DFT results

| Formula | Space group | Case | Method | Remark | Result |
|---|---|---|---|---|---|
| AgPb2Br5 | C2/c | at 1.5 GPa | GGA-PBEsol | - | lowest zone-center optical phonon frequency (negative if imaginary) 19.77 cm⁻¹; average high-frequency dielectric constant 6.829; long-wavelength refractive index n_∞ averaged over polarisation directions 2.613 |
| orthorhombic HfNbSn | Fmm2 | - | optB88-vdW | - | average volume per atom 21 Å3/atom |
| monoclinic In3AlP2Sb2 | Cm | - | B3PW91 | - | computed VBM–CBM gap 1.1 eV |
| hexagonal SrCu2Ga3 | P6/mmm | with the lattice vectors of SrPd2Ga3 | GGA-PBEsol | - | phonon-limited in-plane resistivity ρ_ab at room temperature 15.31 μΩ-cm; ρ_c (phonon-limited, 300 K) 11.96 μΩ-cm; electron-phonon coupling parameter 0.444; electron mean free path at room temperature 9.550 nm |
| tetragonal CdAg2ZrS4 | I-4 | with the lattice vectors of CdAg2TiS4 | AM05 | - | computed VBM–CBM gap 1.5 eV |
| MoW2N6 | C222 | - | r²SCAN | - | computed VBM–CBM gap 0.9 eV |
| η-AuSn4 | Ccce | uniaxially strained by +1.6% along [100] | r²SCAN | doubtful | strain energy E_s 1.460 meV per atom |
| monoclinic GeIBr2 | C2/m | at a pressure of 8 GPa | optB88-vdW | - | average volume per atom 28 Å3/atom |
| rhombohedral AgCd2Ga | R3m | - | r²SCAN | - | near-Fermi-level density of states (DOS, window half-width ≈ 0.2 eV) 0.284 states/eV per atom; average Fermi velocity 10.37 10⁵ m/s |
| SiC | P42/mnm | -3% uniaxial strain along [100], other dimensions held | PET-MAD-S 1.6 (machine-learned potential) | - | strain energy E_s 10.45 meV per atom; σ_uniaxial (tensile > 0) -10.36 GPa |
| inverse Heusler Fe2CoSi | F-43m | +1.5% biaxial strain in the (001) plane | PBEsol+SOC | - | near-Fermi-level density of states (DOS, window half-width ≈ 0.2 eV) 0.435 states/eV per atom; largest atomic spin magnetic moment 2.613 μB; largest orbital moment magnitude on any atom 0.049 μB |
| cubic Fe2GaGe | Fm-3m | - | DFT-LDA | - | near-Fermi-level density of states (DOS, window half-width ≈ 0.2 eV) 0.962 states/eV per atom; average Fermi velocity 2.756 10⁵ m/s |
| orthorhombic GaAlB2N4 | Amm2 | +1.6% equibiaxial strain in (001), other strain components zero | r²SCAN | - | ⟨d_NN⟩ 1.714 Å; minimum first-shell distance around Al 1.860 Å; first-shell Al bond distance (max.) 1.863 Å |
| Cu5AuIn2 | I4/mmm | - | PET-OMAD-S (machine-learned potential) | - | elastic tensor component C44 56.11 GPa; isotropic Poisson ratio (VRH) 0.357; longitudinal wave velocity of the polycrystalline aggregate 3.984 km/s; polycrystalline transverse sound velocity 1.878 km/s; Θ_D (elastic) 258.6 K |
| trigonal Hg3Mg3S5Te | P3m1 | - | GGA-PBEsol | without LO-TO splitting | maximum zone-center phonon frequency (no LO-TO splitting) 367 cm⁻¹ |
| monoclinic Ba6CoNi2Ge3 | Cm | - | GGA-PBEsol | - | mass per unit volume 4.971 g/cm3; ⟨d_NN⟩ 2.831 Å; a 7.342 Å; cell length b 12.73 Å; lattice constant c 9.060 Å; conventional-cell β 106.0 degrees |
| tetragonal Au2CuSbS4 | I-42m | - | HSE | - | computed VBM–CBM gap 0.0 eV |
| hexagonal CuYSn | P63mc | - | GGA-PBEsol | - | average volume per atom 21 Å3/atom |
| trigonal Hg4Zn4S7Se | P3m1 | - | r²SCAN | without LO-TO splitting | maximum zone-center phonon frequency (no LO-TO splitting) 334 cm⁻¹ |
| orthorhombic ZrAgIn | Cmcm | - | r²SCAN+SOC | - | near-Fermi-level density of states (DOS, window half-width ≈ 0.4 eV) 0.642 states/eV per atom |
| Ti2N2Se | P-3m1 | - | PET-OMat-S (machine-learned potential) | - | average volume per atom 13 Å3/atom |
| RhB | I4/mmm | - | PBEsol+DMFT | - | maximum dynamically screened moment of a d shell in the paramagnetic state 0.042 μB; highest instantaneous on-site magnetic moment of the d electrons 1.264 μB; quasiparticle mass enhancement 1.093 |
| trigonal NbPtS3Se | P3m1 | - | DFT-LDA | - | near-Fermi-level density of states (DOS, window half-width ≈ 0.2 eV) 0.727 states/eV per atom |
| CsK3Au2Bi2 | Pm | - | MACE-MPA-0 (machine-learned potential) | doubtful: it relaxed to a cell whose proportions differ from the given one's by over 8% | bulk modulus B 16 GPa |